Simulation summary

| Formula | Case | Functional | Result |
|---|---|---|---|
| wurtzite GaN with Zr on 6.25% of the cation sites and compensating vacancies on 2.08% of the cation sites | stress-free, one quasi-random Ga44Zr3N48 cell | r2SCAN+rVV10 | effective coordination number around Ga 4.0; mean interatomic distance from Ga to its bonded neighbors 1.946 Å; effective coordination number around Zr 4.1; mean interatomic distance from Zr to its bonded neighbors 2.074 Å; effective coordination number around N 3.9; mean interatomic distance from N to its bonded neighbors 1.952 Å |
| vacancy-compensated Ga-doped Pca2₁ Hf0.5Zr0.5O2, Ga on 6.25% of cation sites and vacancies on 1.56% of O sites | in-plane cell vectors of the polar phase's (001) plane scaled by +2% biaxial strain, own orientation of lowest energy, one special quasi-random Hf15Zr15Ga2O63 cell | r2SCAN+rVV10 | effective coordination number around Ga 4.9; mean interatomic distance from Ga to its bonded neighbors 1.966 Å; effective coordination number around Hf 6.5; mean interatomic distance from Hf to its bonded neighbors 2.132 Å; effective coordination number around Zr 6.4; mean interatomic distance from Zr to its bonded neighbors 2.142 Å |
| Sr and Ti co-doped wurtzite GaN (4.17% and 4.17% of cation sites, respectively) | fully relaxed, single Ga44Sr2Ti2N48 SQS | r2SCAN+rVV10 | effective coordination number around Ga 4.0; mean interatomic distance from Ga to its bonded neighbors 1.950 Å; effective coordination number around Sr 4.0; mean interatomic distance from Sr to its bonded neighbors 2.358 Å; effective coordination number around Ti 3.9; mean interatomic distance from Ti to its bonded neighbors 1.927 Å |
| rock salt GaN with Ca on 25% of the cation sites and Ta on 12.5% of the cation sites | stress-free, one quasi-random Ga30Ca12Ta6N48 cell | r2SCAN+rVV10 | effective coordination number around Ga 4.2; mean interatomic distance from Ga to its bonded neighbors 2.029 Å; effective coordination number around Ta 5.1; mean interatomic distance from Ta to its bonded neighbors 2.065 Å; effective coordination number around Ca 5.5; mean interatomic distance from Ca to its bonded neighbors 2.419 Å |